C5H12ClNO (P21/c) by r²SCAN+rVV10 => electrons per atom (filled shells, N 2p) 3.9, band centre from the valence band top (filled shells, N 2p) -7.02 eV, electrons per atom (filled shells, Cl 3p) 5.7, band centre from the valence band top (filled shells, Cl 3p) -0.53 eV
Na<sub>2</sub>PaMoO<sub>6</sub> (C2/m) by r²SCAN => mean spins with what they induce (Mo) 1 μB
1T-platinum disulfide (P-3m1) by r²SCAN+rVV10 => bulk modulus 50 GPa
La<sub>2</sub>CuMnS<sub>5</sub> (Cmc2<sub>1</sub>) by r²SCAN => quadrupole coupling size (Mn) 10.3 MHz, highest NQR line (Mn) 2.79 MHz
Ti<sub>4</sub>Nb<sub>2</sub>In (C2/m) by r²SCAN => magnetic moment 0.67 μB/atom
Ta<sub>2</sub>NiS<sub>4</sub> (P-3m1) by r²SCAN+rVV10 => shear modulus 45.0 GPa, Young's modulus 113 GPa, Poisson ratio 0.25, density 7.88 g/cm³, hydrostatic bulk modulus 62.4 GPa, universal anisotropy index 2.9
CdS (P42/mnm) by r²SCAN+rVV10 => mean Bader charge (Cd) 0.95 e, mean Bader charge (S) -0.95 e
Pd6ZnAl5 (Immm) by r²SCAN => plasma frequency 7.70 eV, rms Fermi velocity 10.2 ×10⁵ m/s, resistivity times mean free path 8.66 ×10⁻¹⁶ Ω m², lowest plasma frequency 7.51 eV, highest plasma frequency 7.82 eV, resistivity times mean free path along best axis 8.35 ×10⁻¹⁶ Ω m²
Cu<sub>2</sub>PdBr<sub>8</sub> (C2/m) by r²SCAN+U+rVV10 => volume 28.7 Å³/atom
Na<sub>2</sub>AgPaCl<sub>8</sub> (P2/m) by r²SCAN+rVV10 => computed band gap 0.76 eV
C<sub>12</sub>H<sub>16</sub>CaK<sub>2</sub>N<sub>12</sub>O<sub>16</sub> (C2/m) by r²SCAN+rVV10 => volume 9.8 Å³/atom
Ta<sub>2</sub>Fe<sub>3</sub>Pt (P6<sub>3</sub>/mmc) by r²SCAN => mean Bader charge (Ta) 1.01 e, mean Bader charge (Fe) -0.09 e, mean Bader charge (Pt) -1.73 e
Ag3(AsO4)2 (P21/c) by r²SCAN => other spins edge below the valence band top 0.06 eV, other spins edge above the conduction band bottom 0.07 eV
NbV<sub>5</sub>Cr<sub>6</sub> (Immm) by r²SCAN => site moments (Nb) -0.32 μB
Li<sub>3</sub>Tl<sub>2</sub>I<sub>5</sub> (C2/m) by r²SCAN+rVV10 => electron effective mass 0.58 m_e
V<sub>2</sub>CuSb<sub>3</sub> (P-4m2) by r²SCAN => plasma frequency 2.76 eV, rms Fermi velocity 5.01 ×10⁵ m/s, resistivity times mean free path 34.9 ×10⁻¹⁶ Ω m², lowest plasma frequency 1.39 eV, highest plasma frequency 3.24 eV, resistivity times mean free path along best axis 26.1 ×10⁻¹⁶ Ω m²